DFT results

glassy InGaZnO$_{4}$, O atom (of a hydroxyl; neighbours Ga at 1.86 Å (which has 5 O), In at 2.17 Å (6 O); H at 1.035 Å; 1.03 Å from the defect) at interstitial H (charge +1; as a hydroxyl; nearest metals Ga at 2.3 Å, Zn at 2.6 Å, In at 2.8 Å, In at 2.9 Å and In at 3.0 Å); LAK ΔSCF on r2SCAN geometries (remark: a learned potential made the glass; includes a lasting rearrangement of the glass; without the cell's charged background, about 0.2 eV higher per unit of positive charge); O 1s core-level shift (CLS) from the mean O binding energy in the pristine film 0.70 eV
low quartz (O$_{2}$Si), aluminum–fluorine defect pair (Al$_{\mathrm{Si}}$–F$_{\mathrm{O}}$), charge 0, atom: O with 1 Si at 1.59 Å and 1 Al at 1.70 Å, 1.7 Å from the defect; PBEsol ΔSCF on r2SCAN geometries (remark: such values missed their lab check); ΔE$_{B}$(O 1s) relative to the perfect crystal -0.98 eV
α-Al$_{2}$O$_{3}$ (R$\bar{3}$c), interstitial aluminum, charge -1, atom: O with 4 Al at 1.82 to 1.95 Å and 2 O at 2.32 to 2.38 Å, 1.9 Å from the defect; r2SCAN ΔSCF (remark: such values missed their lab check); ΔE$_{B}$(O 1s) relative to the perfect crystal -1.40 eV; initial-state component of the oxygen 1s XPS chemical shift, referenced to the defect-free host -1.13 eV; final-state contribution to the O 1s core-level shift relative to the perfect crystal -0.27 eV